Q: What does r2SCAN on HSE06 geometries give for the manganese–silicon complex (Mn_Ga–Si_Ga) in gallium nitride (GaN) (charge +1, spin 2, about Cs symmetry, nucleus: Ga with 4 N at 1.93 to 2.01 Å, 3.13 Å from the atom with the most spin, mean of 2 alike) (remark: the isotropic part lacks core polarization; in a test radical the isotropic part was over 25% off the all-electron value)?
A: The isotropic hyperfine parameter a(⁶⁹Ga) is 14.1 MHz and the ⁶⁹Ga anisotropic hyperfine parameter b (A∥ = a + 2b) is 0.73 MHz.